Calculated properties

formula & symmetry & system & method & remark & result & experiment \\
\hline
W$_{3}$FeS$_{4}$ & No. 2 & - & r²SCAN & - & formation energy per atom -0.50 eV per atom & - \\
YAl & Pm-3m & (110) surface, 10.1 Å film & MACE-MPA-0 (machine-learned potential) & - & surface formation energy 1.14 J/m2 & - \\
La$_{5}$As$_{4}$Bi & No. 139 & (110)-oriented surface, 12.4 Å slab & r²SCAN & - & vacuum work function 3.78 eV & - \\
LaYAg$_{2}$ & No. 123 & (110)-oriented surface, 10.3 Å slab & GGA-PBEsol & - & mean density of states in a window of roughly ±0.2 eV centred on E$_{F}$ 1.053 states/eV per atom & - \\
rhombohedral InGaAl2O6 & R3m & silicon incorporated on the indium sublattice (Si_In), 1 of 4 replaced & r²SCAN & - & length of lattice vector a 3.131 Å; unit-cell parameter c 35.63 Å; ⟨d$_{NN}$⟩ (dopant site, 6-fold coordination) 1.839 Å; change in average atomic volume -2.070 % & - \\
KCd$_{2}$F$_{5}$ & No. 71 & (100)-oriented surface, 3.5 Å slab & HISS & - & valence band maximum below the vacuum level 8.98 eV & - \\
ZrTi$_{2}$N$_{3}$ & No. 164 & phosphorus substituting for nitrogen (site 2 of 4), substituted fraction x = 1/24 & AM05 & - & mean density of states in a window of roughly ±0.4 eV centred on E$_{F}$ 0.385 states/eV per atom & - \\
Cd$_{2}$HgTe$_{3}$ & No. 31 & (100)-oriented surface, 9.2 Å slab & HISS & - & calculated band gap 2.08 eV & - \\
K3Na3Bi2 & Cm & - & HSE06 & - & calculated band gap 0.37 eV & - \\
CsBeCuS$_{2}$ & No. 67 & gallium substituting for beryllium, substituted fraction x = 1/8 & PET-OMat-S (machine-learned potential) & - & ΔE$_{sub}$ 1.20 eV & - \\
Zr$_{6}$CI$_{12}$ & No. 148 & - & revPBE0 & doubtful & calculated largest eigenvalue gap in the neighborhood of the Fermi level 1.416 eV & - \\
SnNi$_{2}$S$_{3}$ & No. 164 & - & HSE06 & doubtful & average volume per atom 18.5 A^3/atom & - \\
Hf$_{2}$SSe$_{3}$ & - & tellurium substituting for selenium (site 1 of 3) in a sheet, substituted fraction x = 1/18 & r²SCAN & - & ΔE$_{sub}$ 0.87 eV & - \\
ScNb$_{2}$O$_{6}$ & No. 14 & (010)-oriented surface, 4.8 Å slab & r²SCAN & - & surface formation energy 1.10 J/m2 & - \\
magnesium germanium phosphide & No. 43 & - & GGA-PBEsol & - & average volume per atom 21.9 A^3/atom & - \\
ZrTiCu & No. 129 & - & HISS & - & mean density of states in a window of roughly ±0.4 eV centred on E$_{F}$ 0.421 states/eV per atom & - \\
ScPt4Al3 & R-3m & neutral Sc vacancy, 32-atom cell & N12 & - & mean density of states in a window of roughly ±0.4 eV centred on E$_{F}$ 0.369 states/eV per atom & - \\
Ni$_{2}$SnSb & - & thin film exposing the (010) face, slab thickness of about 10 Å, surface indexed in the ordered cell & GGA-PBEsol & - & vacuum work function 4.50 eV & - \\
Zr$_{2}$NiP$_{2}$ & No. 194 & (11$\bar{2}$0)-oriented surface, 7.5 Å slab & r²SCAN & - & calculated band gap 0.00 eV & - \\
KSb$_{2}$Se$_{4}$ & No. 2 & neutral antimony vacancy (3-fold site), 28-atom supercell, referenced to the pure elements & LDA & doubtful: it includes the strain energy of another functional's geometry & energy of formation 2.10 eV & - \\
silver & - & (311)-oriented surface, 4.9 Å slab & SCC-DFTB (tight binding) & - & calculated band gap 0.00 eV & bulk Ag (Fm-3m): band gap 0 eV (a metal, no gap) \\
ZrMnGe & - & thin film exposing the (001) face, about 14 Å thick, orientation given in the ordered crystal's axes, with tantalum in place of the outermost zirconium & GGA-PBEsol & - & net magnetization 0.07 μB per atom & - \\
Cd$_{5}$ZnSe$_{6}$ & No. 156 & neutral selenium vacancy (site 1 of 6), supercell of 36 atoms & HSE06 & - & calculated largest eigenvalue gap in the neighborhood of the Fermi level 1.777 eV; calculated E$_{LUMO}$ − E$_{HOMO}$ 1.777 eV & - \\
Bi$_{2}$Ge$_{3}$O$_{9}$ & No. 176 & silver substituting for bismuth, substituted fraction x = 1/4 & GGA-PBEsol & - & total spin magnetic moment of the cell 2 Bohr magnetons; largest atomic spin magnetic moment 0.622 Bohr magnetons & - \\
GaPt$_{3}$Ag$_{12}$ & No. 229 & - & GGA-PBEsol & - & formation energy per atom -0.01 eV per atom & - \\
kesterite-type CZTSe & - & yttrium substituting for tin, substituted fraction x = 1/4 & r²SCAN & - & ΔE$_{sub}$ -2.92 eV & - \\
Ti2MoNi9 & P4/mmm & Ag substituting for Ni (site 3 of 4), 1 in 36 & GGA-PBEsol & - & ΔE$_{sub}$ 1.81 eV & - \\
MgTiZn$_{6}$ & No. 123 & cadmium substituting for magnesium, substituted fraction x = 1/4 & vdW-DF2 & doubtful: it includes the strain energy of another functional's geometry & ΔE$_{sub}$ 0.94 eV & - \\
Y$_{4}$PdCu$_{2}$Zn & No. 166 & (11$\bar{2}$0)-oriented surface, 7.3 Å slab & r²SCAN & - & mean nearest-neighbour (NN) spacing 2.912 Å; height difference between the highest and lowest nuclei in the film 4.979 Å; minimum atomic pair distance r$_{min}$ 2.793 Å & - \\
RhPdNiAl & F-43m & - & r²SCAN & - & net magnetization 0.26 μB per atom & - \\
Mg4In3Ga2 & C2/m & (001) surface, 8.9 Å film & r²SCAN & - & surface formation energy 0.62 J/m2 & - \\
Cs$_{2}$Rb$_{3}$CuSb$_{2}$ & No. 160 & - & HSE06 & - & average volume per atom 42.3 A^3/atom & - \\